Calculated properties

crystal & space group & system & functional & remark & result \\
\hline
bare RuAl(110) & - & F atom (bonded to Al and Ru of the surface; one of 2 alike) of reacted SF6 (split into F3S (on Ru), 2 × F (on Al and Ru) and F (on Al)), coverage 1.00 per nm² & RPBE ΔSCF on r2SCAN+rVV10 geometries & its lab check passed, but had no case like this; other products may be lower & EB(F 1s) (EF = 0, calibrated to one experimental line) 683.91 eV \\
gaseous TaOI2 & - & name: diiodooxotantalum & PBE0-D3(BJ)//ωB97X-D3(BJ) & not checked against measurements; probably a little low, as the bonds to iodine come out too short & vertical electron affinity (VEA) 1.86 eV \\
BeAu₂ & I4/mmm & r2SCAN structure & r2SCAN + Boltzmann transport with a constant mean free path & this method missed its lab check; the mean Hall coefficient's sign depends on the scattering that is assumed; the bands' parts of the mean Hall coefficient nearly cancel, so unequal scattering could change even its sign & ordinary Hall effect (OHE) coefficient in a weak a-axis magnetic field at 295 K (negative for electrons) -0.441 ×10⁻¹⁰ m³/C; ordinary Hall resistivity per unit field ρH/B at 295 K for weak B along c (negative for electron-like conduction) 0.309 ×10⁻¹⁰ m³/C; ordinary Hall effect (OHE) coefficient averaged over orientations at 295 K (weak field, negative for electrons) -0.191 ×10⁻¹⁰ m³/C \\
gaseous GaMe2(OH2) & - & name: aquadimethylgallium & ωB97X-D3(BJ) & - & zero-point energy EZP 2.584 eV \\
the gas-phase oxidative addition RhCl(PF3) + SiH2Cl2 → Rh(SiH2Cl)Cl2(PF3) & - & - & PBE0-D3(BJ)//ωB97X-D3(BJ) & the same calculation in ωB97M-V missed its lab check on transition metals' reaction enthalpies & molar reaction enthalpy ΔrH at T = 298 K -104.7 kJ/mol \\
BCl₃/m-HfO₂(1̄11) adsorption system, fluorinated surface with 18.3 fluorine atoms/nm² & - & coverage 0.76 per nm², intact & HSE06-D3//r2SCAN+rVV10 & not checked against measurements; the surface is metastable, as it has a lower form & adsorption energy, negative when adsorption is favourable -0.51 eV \\
a-InGaZnO (In:Ga:Zn = 3:1:2) & - & In atom (bonded to 4 O; to 5 O without the defect; 2.46 Å from the defect) at an O vacancy holding one H (charge -1; as H on metal; the missing O was bonded to 3 In and 1 Zn; nearest metals In at 1.7 Å, In at 2.1 Å, In at 2.5 Å, In at 2.7 Å and Zn at 3.7 Å) & r2SCAN meta-GGA & not checked against measurements; a learned potential made the glass; it may ionize in a larger cell; metals trap two of the electrons, and in HSE06 such forms are almost never as stable as charge +1; without the cell's charged background, about 0.2 eV higher per unit of positive charge; with the core hole its sign may differ & initial-state ΔBE(In 1s) vs. the In mean in the defect-free film -0.05 eV; initial-state contribution to the In 1s binding energy shift, referenced to the same atom with no defect present 0.05 eV \\
wurtzite GaN & - & nitrogen vacancy complexed with a gallium vacancy, net spin 2 μB at charge +2 and 1 μB at charge +1 & DD-r2SCAN + one-dimensional multiphonon theory with HSE06 coupling & such values missed their lab check badly, and real capture can be far faster & direct nonradiative multiphonon hole capture cross section at room temperature, initial charge state +1 1.7e-19 cm² \\
wurtzite AlN with La on 8.33% of the cation sites & - & (0001) film at -1% biaxial strain, one quasi-random Al44La4N48 cell, single domain & r2SCAN+rVV10 & - & clamped-ion piezoelectric constant e33 -0.59 C/m²; piezoelectric tensor component e33, internal-displacement contribution 1.91 C/m²; clamped-ion elastic stiffness C33 446 GPa \\
Sn-atom interstitial in amorphous SiCN:H film material with hydrogen concentration of 39 at.% & - & charge +2, mean over cells' lowest sites & r2SCAN meta-GGA & the glass is a bond-switching model & Bader charge of Sn 1.17 e; total magnetic moment 0 Bohr magnetons \\
amorphous InGaZnO4 of low density (5.53 g/cm³) & - & O atom (neighbours In at 2.04 Å (which has 5 O), In at 2.10 Å (5 O), In at 2.11 Å (6 O)), defect-free, quenched sample 2, 1 eV broadening, energy scale calibrated to ZnO's measured peak & r2SCAN with half a core hole & such values missed their lab check; a learned potential made the glass & O K-edge onset energy (σ = 0.25 Mb) 531.43 eV; center of gravity of the O K-edge absorption from 528 to 548 eV 538.36 eV; O K-edge XANES peak energy (peak 1 of 3) 533.4 eV; O K-edge absorption peak energy (2nd of 3 peaks) 535.9 eV; photon energy at the 3rd of 3 O K-edge absorption maxima 540.3 eV \\
reaction MoH2Cp2(g) + 10 O2(g) → Mo(s) + 10 CO2(g) + 6 H2(g) & - & - & ωB97M(2) with measured sublimation enthalpies & the same calculation in ωB97M-V missed its lab check & heat of reaction at 298 K (ΔH) -42.60 eV \\
the reaction CH3NC(CH3)(O)NCH3* → CH3NC(CH3)O* + CH3N* on Rh(111) & - & - & RPBE//rev-vdW-DF2 & - & intrinsic activation energy of the surface step, from the adsorbed reactant 0.22 eV \\
subsurface O migration toward the (110) surface of Cu & - & 1.8 O atoms/nm², from its most stable site 2.15 to 4.3 Å deep to that up to 2.15 Å deep & r2SCAN+rVV10 on rescaled rev-vdW-DF2 geometries & - & ZPE-uncorrected overall barrier 0.45 eV \\
alpha-quartz SiO₂ & P3₂21 & boron-on-silicon substitution, charge +1, spin 1, about C2 symmetry, nucleus: B with 4 O at 1.41 to 1.47 Å, part of the defect, 1.47 Å from the atom with the most spin & HSE06 hybrid DFT & a lower, rearranged state exists; HSE06, which gave the structure, may spread the hole too far; in a test radical the isotropic part was over 25% off the all-electron value & principal ¹¹B hyperfine coupling constant of smallest magnitude -16.0 MHz; ¹¹B principal hyperfine component A2 (intermediate in magnitude) -18.7 MHz; largest-magnitude principal value of the ¹¹B hyperfine tensor -19.7 MHz; core-polarization contribution to the ¹¹B isotropic hyperfine coupling constant 2.04 MHz \\
MoN & Pnma & ruthenium diffusing by the vacancy mechanism, on Mo's site, paired with a vacancy of Mo, axes b < c < a, rich limits set by the pure elements or spontaneous vacancies, ignoring other compounds & PBEsol on r2SCAN geometries & the same calculation in r2SCAN missed its lab check; the perfect host can distort, which makes this less sure; a lower path may be missing; diffusion in real samples may be far faster & diffusion activation energy at the equilibrium vacancy concentration under Mo-rich conditions 3.95 eV; diffusion activation energy at the equilibrium vacancy concentration under N-rich conditions 2.88 eV \\
AlRhLi₂ & F4̄3m & - & TASK & not checked against measurements & total Fermi surface area, summed over both spins 31.3 Å⁻²; mean Fermi velocity vF 9.62 ×10⁵ m/s; N(EF) 0.274 states/(eV atom) \\
Si–O bond scission in aqueous Si(OH)₃-OSiH₃, a molecular model of SiO₂, by H2O with the aid of H₃PO₄ & - & 3 further explicit waters, etchant at 1 mol/L, associative path & ωB97M-V/SMD//B3LYP-D4 & this method missed its lab check & electronic energy of the pre-reaction complex with respect to the separated reactants -46.4 kJ/mol; electronic energy of the Si–O bond-forming first transition state with respect to the separated reactants -11.5 kJ/mol; electronic energy of adduct IM1 with respect to the separated reactants -14.5 kJ/mol; electronic energy of the second saddle point (H transfer) relative to the separated-reactant asymptote 3.6 kJ/mol; ΔEel(separated reactants → adduct IM2) 0.7 kJ/mol; electronic energy of TS3 (H transfer) relative to the separated reactants 8.9 kJ/mol \\
isolated neutral K–Ba atom pair & - & lowest electronic state found, spin-unrestricted & scalar-relativistic r2SCAN & - & ⟨S²⟩ at 0.25 Å 0.78; ⟨S²⟩ at 0.3 Å 1.76; ⟨S²⟩ at 0.35 Å 1.76; ⟨S²⟩ at 0.4 Å 0.76; ⟨S²⟩ at 0.45 Å 0.76; ⟨S²⟩ at 0.5 Å 0.76 \\
baddeleyite (ZrO₂) & - & ruthenium-on-zirconium substitution, charge -2 & r2SCAN meta-GGA & such values missed their lab check, which had only other elements & initial-state Zr 3d core-level binding energy shift relative to the pristine crystal for an atom 3.0 Å from the defect center -0.39 eV; initial-state Zr 3d core-level binding-energy shift relative to the perfect crystal (single atom 3.3 Å from the defect center, lower value of the 2 inequivalent sites at that distance) -0.44 eV; Zr 3d BE shift vs. defect-free bulk in the initial-state approximation (single atom 3.3 Å from the defect centre, higher-valued of 2 environments at this distance) -0.34 eV; initial-state Zr 3d core-level binding energy shift relative to the pristine crystal for an atom 3.4 Å from the defect center -0.37 eV; initial-state Zr 3d core-level binding energy shift relative to the pristine crystal for an atom 3.6 Å from the defect center -0.43 eV; initial-state Zr 3d core-level binding energy shift relative to the pristine crystal for an atom 3.7 Å from the defect center -0.51 eV \\
AgTaO₃ in its perovskite form & - & stress-free, space group R-3c, pseudocubic axes a ≤ b ≤ c & r2SCAN+rVV10 & not checked against measurements & ⟨B–X–B⟩ angle (B = octahedral cation, X = bridging anion) 160.6 degrees; maximum angular distortion of the unit cell from 90° 0.7 degrees \\
Pt & Fm3̄m & edge dislocations with b = 1/2⟨110⟩, Burgers vector 1/2⟨110⟩, line along ⟨112⟩, glide plane (111), dipole array with cores 25 Å apart & DFT (PBEsol) & not checked against measurements & min. ΔV_Voronoi/V_bulk at the core -1.6 %; maximum change in atomic Voronoi volume relative to bulk at the dislocation core 8.3 %; edge-component core width (25%–75% of the slip) 7.9 Å \\
amorphous In-Ga mixed oxide with a molar In-to-Ga ratio of 3:1 & - & O atom (bonded to 3 In and 1 Ga at 2.01 to 2.28 Å), defect-free, quenched sample 4 & HSE06 on r2SCAN geometries & such values missed their lab check; a learned potential made the glass & ¹⁷O quadrupole coupling constant (C_Q) 3.50 MHz \\
CaF₂ & Fm3̄m & fluorite-type structure, in shear on (001) along [100], other stresses relaxed & HSE06 on r2SCAN geometries & past the first instability in r2SCAN; on a coarse k-mesh that may miss the band edges & energy gap Eg at the strain of maximum r2SCAN stress 8.45 eV \\